Calculated properties

Ba2CuZnMn2F14 [C2/c]; r2SCAN+U; density of states effective mass for electrons 11 mₑ; effective density of states at the conduction band edge at 300 K 8.6e+20 per cm³; separation between the lowest conduction band and the next one of the same spin 0.00 eV; energy distance to the bottom of the conduction band of opposite spin 2.05 eV; valence-band hole effective mass 19 mₑ; density-of-states mass md* for holes 12 mₑ
Tl3Mg2SnCl9 [P-3m1]; r2SCAN+rVV10; density of states effective mass for electrons 1.1 mₑ; effective density of states at the conduction band edge at 300 K 2.7e+19 per cm³; splitting between the lowest and second-lowest conduction bands 0.16 eV; valence-band hole effective mass 3.1 mₑ; density-of-states mass md* for holes 6.0 mₑ; NV (300 K) 3.7e+20 per cm³